Crystal	Space group	Functional	Result
Cu$_{4}$Ge	Imma, #74	DFT-r2SCAN	field gradient Vzz (Ge) -3.85 ×10²¹ V/m²; field gradient's asymmetry (Ge) 0.89; quadrupole coupling size (Ge) 18.2 MHz; highest NQR line (Ge) 2.83 MHz
Ag3NbO4	Pmn21	DFT-r2SCAN	field gradient Vzz (Nb) 2.39 ×10²¹ V/m²; field gradient's asymmetry (Nb) 0.54; quadrupole coupling size (Nb) 18.5 MHz; highest NQR line (Nb) 3.01 MHz
FeCr$_{2}$V$_{3}$(PO$_{4}$)$_{6}$	P1, #1	r2SCAN+U	field gradient Vzz (Fe) 2.30 ×10²¹ V/m²; field gradient's asymmetry (Fe) 0.21
CsAgCo$_{2}$Cl$_{6}$	C2/c, #15	r2SCAN+U+rVV10	field gradient Vzz (Cs) 4.16 ×10²¹ V/m²; field gradient's asymmetry (Cs) 0.81; quadrupole coupling size (Cs) 0.345 MHz; highest NQR line (Cs) 0.069 MHz; field gradient Vzz (Ag) -2.80 ×10²¹ V/m²; field gradient's asymmetry (Ag) 0.41
DyNiGa	Pnma, #62	DFT-r2SCAN	field gradient Vzz (Ni) 4.41 ×10²¹ V/m²; field gradient's asymmetry (Ni) 0.40; quadrupole coupling size (Ni) 17.3 MHz; highest NQR line (Ni) 8.87 MHz; field gradient Vzz (Ga) 5.48 ×10²¹ V/m²; field gradient's asymmetry (Ga) 0.06
LaAu$_{3}$Al$_{4}$	P4/mmm, #123	DFT-r2SCAN	field gradient Vzz (La) 11.0 ×10²¹ V/m²; field gradient's asymmetry (La) 0.00; quadrupole coupling size (La) 54.7 MHz; highest NQR line (La) 11.7 MHz; field gradient Vzz (Al) 0.76 ×10²¹ V/m²; field gradient's asymmetry (Al) 0.81
C$_{3}$H$_{8}$BrNPd	P2$_{1}$/c, #14	r2SCAN+rVV10	field gradient Vzz (N) -4.39 ×10²¹ V/m²; field gradient's asymmetry (N) 0.03; quadrupole coupling size (N) 2.17 MHz; highest NQR line (N) 1.64 MHz; field gradient Vzz (Br) 22.8 ×10²¹ V/m²; field gradient's asymmetry (Br) 0.15
MgMn$_{3}$(P$_{2}$O$_{7}$)$_{2}$	P2$_{1}$/c, #14	r2SCAN+U	field gradient Vzz (Mg) 3.09 ×10²¹ V/m²; field gradient's asymmetry (Mg) 0.17; quadrupole coupling size (Mg) 14.9 MHz; highest NQR line (Mg) 4.44 MHz
Ti(SeO$_{3}$)$_{2}$	P2$_{1}$/c, #14	DFT-r2SCAN	field gradient Vzz (Ti) 1.48 ×10²¹ V/m²; field gradient's asymmetry (Ti) 0.95; quadrupole coupling size (Ti) 8.85 MHz; highest NQR line (Ti) 1.71 MHz; field gradient Vzz (Se) -35.4 ×10²¹ V/m²; field gradient's asymmetry (Se) 0.09
Na$_{3}$Ba$_{3}$SbAs$_{2}$	P$\bar{6}$2m, #189	r2SCAN+rVV10	field gradient Vzz (As) -3.30 ×10²¹ V/m²; field gradient's asymmetry (As) 0.00; quadrupole coupling size (As) 24.8 MHz; highest NQR line (As) 12.4 MHz
K2VSe3	P-1	r2SCAN+rVV10	field gradient Vzz (V) 5.22 ×10²¹ V/m²; field gradient's asymmetry (V) 0.60; quadrupole coupling size (V) 6.56 MHz; highest NQR line (V) 1.35 MHz
Nb$_{6}$Mo$_{3}$Ru	P2$_{1}$/m, #11	DFT-r2SCAN	field gradient Vzz (Ru) -1.13 ×10²¹ V/m²; field gradient's asymmetry (Ru) 0.50; quadrupole coupling size (Ru) 12.6 MHz; highest NQR line (Ru) 3.62 MHz
RbAgReBr6	P-31c	r2SCAN+rVV10	field gradient Vzz (Re) -0.39 ×10²¹ V/m²; field gradient's asymmetry (Re) 0.10; quadrupole coupling size (Re) 18.4 MHz; highest NQR line (Re) 5.50 MHz; field gradient Vzz (Br) 31.9 ×10²¹ V/m²; field gradient's asymmetry (Br) 0.31
CuHgZnF6	C2/c	r2SCAN+U	field gradient Vzz (Cu) -24.3 ×10²¹ V/m²; field gradient's asymmetry (Cu) 0.03; quadrupole coupling size (Cu) 129 MHz; highest NQR line (Cu) 64.7 MHz; field gradient Vzz (Zn) 1.49 ×10²¹ V/m²; field gradient's asymmetry (Zn) 0.56
La$_{3}$RuCu	P$\bar{1}$, #2	DFT-r2SCAN	field gradient Vzz (Ru) -13.2 ×10²¹ V/m²; field gradient's asymmetry (Ru) 0.92; quadrupole coupling size (Ru) 147 MHz; highest NQR line (Ru) 39.4 MHz; field gradient Vzz (Cu) -3.70 ×10²¹ V/m²; field gradient's asymmetry (Cu) 0.86
Nb$_{4}$Co$_{5}$Bi$_{5}$	I$\bar{4}$, #82	DFT-r2SCAN	field gradient Vzz (Nb) -1.07 ×10²¹ V/m²; field gradient's asymmetry (Nb) 0.19; quadrupole coupling size (Nb) 8.31 MHz; highest NQR line (Nb) 1.38 MHz
NiPdIrO$_{6}$	P$\bar{3}$1c, #163	r2SCAN+U	field gradient Vzz (Ni) 0.24 ×10²¹ V/m²; field gradient's asymmetry (Ni) 0.00; quadrupole coupling size (Ni) 0.949 MHz; highest NQR line (Ni) 0.474 MHz; field gradient Vzz (O) -10.1 ×10²¹ V/m²; field gradient's asymmetry (O) 0.38
LaScNi2P2	P-3m1	DFT-r2SCAN	field gradient Vzz (P) -0.54 ×10²¹ V/m²; field gradient's asymmetry (P) 0.00
MnZn$_{2}$	I4$_{1}$/amd, #141	DFT-r2SCAN	field gradient Vzz (Mn) 1.39 ×10²¹ V/m²; field gradient's asymmetry (Mn) 0.16; quadrupole coupling size (Mn) 11.1 MHz; highest NQR line (Mn) 3.32 MHz
BaCo(PO4)F	P212121	r2SCAN+U	field gradient Vzz (Ba) -8.22 ×10²¹ V/m²; field gradient's asymmetry (Ba) 0.71; quadrupole coupling size (Ba) 46.9 MHz; highest NQR line (Ba) 25.4 MHz; field gradient Vzz (Co) -8.57 ×10²¹ V/m²; field gradient's asymmetry (Co) 0.66
orthorhombic NdMnO$_{3}$	-	r2SCAN+U	field gradient Vzz (Mn) -0.73 ×10²¹ V/m²; field gradient's asymmetry (Mn) 0.13; quadrupole coupling size (Mn) 5.81 MHz; highest NQR line (Mn) 1.74 MHz
Pd$_{2}$InBi	P4/mmm, #123	DFT-r2SCAN	field gradient Vzz (Pd) -2.25 ×10²¹ V/m²; field gradient's asymmetry (Pd) 0.00; quadrupole coupling size (Pd) 36.0 MHz; highest NQR line (Pd) 10.8 MHz; field gradient Vzz (In) 5.89 ×10²¹ V/m²; field gradient's asymmetry (In) 0.00
Cs$_{2}$SCl$_{4}$	I4/mmm, #139	r2SCAN+rVV10	field gradient Vzz (Cs) -5.16 ×10²¹ V/m²; field gradient's asymmetry (Cs) 0.00; quadrupole coupling size (Cs) 0.428 MHz; highest NQR line (Cs) 0.092 MHz; field gradient Vzz (S) -49.3 ×10²¹ V/m²; field gradient's asymmetry (S) 0.00
ordered La$_{3}$PtSe$_{1.5}$S$_{0.5}$	C2/m, #12	r2SCAN+rVV10	field gradient Vzz (S) 1.09 ×10²¹ V/m²; field gradient's asymmetry (S) 0.05; quadrupole coupling size (S) 1.83 MHz; highest NQR line (S) 0.917 MHz
C13H9ClO2	P-1	r2SCAN+rVV10	field gradient Vzz (Cl) 34.8 ×10²¹ V/m²; field gradient's asymmetry (Cl) 0.10; quadrupole coupling size (Cl) 68.7 MHz; highest NQR line (Cl) 34.4 MHz
Ca3AsN	Pnma	DFT-r2SCAN	field gradient Vzz (As) 2.97 ×10²¹ V/m²; field gradient's asymmetry (As) 0.74; quadrupole coupling size (As) 22.3 MHz; highest NQR line (As) 12.1 MHz; field gradient Vzz (N) -0.178 ×10²¹ V/m²; field gradient's asymmetry (N) 0.86
La$_{3}$CoGe	P2$_{1}$/m, #11	DFT-r2SCAN	field gradient Vzz (Co) 9.29 ×10²¹ V/m²; field gradient's asymmetry (Co) 0.69; quadrupole coupling size (Co) 94.4 MHz; highest NQR line (Co) 19.2 MHz; field gradient Vzz (Ge) -2.41 ×10²¹ V/m²; field gradient's asymmetry (Ge) 0.50
Y8CAs3Te4	R-3m	r2SCAN+rVV10	field gradient Vzz (C) 0.16 ×10²¹ V/m²; field gradient's asymmetry (C) 0.00; field gradient Vzz (As) -1.35 ×10²¹ V/m²; field gradient's asymmetry (As) 0.03; quadrupole coupling size (As) 10.2 MHz; highest NQR line (As) 5.08 MHz
LaAuSn	P6$_{3}$mc, #186	DFT-r2SCAN	field gradient Vzz (La) 0.79 ×10²¹ V/m²; field gradient's asymmetry (La) 0.00; quadrupole coupling size (La) 3.94 MHz; highest NQR line (La) 0.845 MHz; field gradient Vzz (Sn) 2.81 ×10²¹ V/m²; field gradient's asymmetry (Sn) 0.00
YAu$_{6}$Zn$_{6}$	Immm, #71	DFT-r2SCAN	field gradient Vzz (Y) -1.42 ×10²¹ V/m²; field gradient's asymmetry (Y) 0.39
Ca$_{2}$Mg$_{3}$Zn$_{3}$Ge$_{3}$	P$\bar{6}$2m, #189	DFT-r2SCAN	field gradient Vzz (Ca) -0.90 ×10²¹ V/m²; field gradient's asymmetry (Ca) 0.00; quadrupole coupling size (Ca) 0.890 MHz; highest NQR line (Ca) 0.191 MHz; field gradient Vzz (Mg) -1.29 ×10²¹ V/m²; field gradient's asymmetry (Mg) 0.12
Ca$_{3}$AlP$_{3}$	Cmce, #64	DFT-r2SCAN	field gradient Vzz (Al) -0.89 ×10²¹ V/m²; field gradient's asymmetry (Al) 0.71; quadrupole coupling size (Al) 3.15 MHz; highest NQR line (Al) 0.873 MHz